Q: What does ωB97M-V/C-PCM//B3LYP-D4 give for the aqueous cleavage of the Si-N bond of Si(CH3)(OH)2-NHSiH3 (a cluster model of SiCN) by H3PO4 with H3O⁺ (3 further explicit waters, etchant at 1 mol/L, its parts already together, associative path) (remark: this method missed its lab check; in ωB97M-V/SMD it lies below a neighboring minimum, so is no barrier from that side)?
A: The Gibbs free energy of TS2 (Si–N bond cleavage) relative to the separated reactants at 25 °C is 10.9 kJ/mol.

Q: What does LAK on r2SCAN geometries give for a Ga atom (with a share of the trapped electrons; neighbours O at 1.83, 1.86 and 1.96 Å; nearest metal In at 2.62 Å; 3.91 Å from the defect) at interstitial H (charge -1; as a hydroxyl; nearest metals Zn at 2.4 Å, Ga at 2.4 Å, Ga at 2.4 Å, Ga at 2.5 Å and Ga at 2.7 Å) in In-Ga-Zn oxide (amorphous, 1:4:1 metal atomic ratio) (remark: such values missed their lab check; a learned potential made the glass; metals trap two of the electrons, and in HSE06 such forms are almost never as stable as charge +1; includes a lasting rearrangement of the glass)?
A: The C_Q(⁷¹Ga) is 22.3 MHz and the electric-field-gradient (EFG) asymmetry η is 0.65.

Task: estimate the rev-vdW-DF2 result for solid Bi(C3HF6O)3(py)2 (C3HF6O has SMILES [O-]C(C(F)(F)F)C(F)(F)F) (molecular solid, space group P32, 3 formula units in the primitive cell) (remark: this method missed its lab check on differences between like compounds; probably too high, as the crystal has no thermal expansion or disorder; a very soft mode may overstate the entropy and pressure).
Answer: entropy of sublimation at 298 K and 1 bar 297 J/(mol K)

Task: estimate the ωB97X-D3(BJ) result for the pre-reactive complex for the protonolysis reaction PtF6 + CH3SH → Pt(CH3S)F5 + HF in the gas phase (triplet state).
Answer: r(H–F) for the bond made in the reaction 1.11 Å and bond order (Mayer) of the H–F bond formed on going from reactants to products 0.49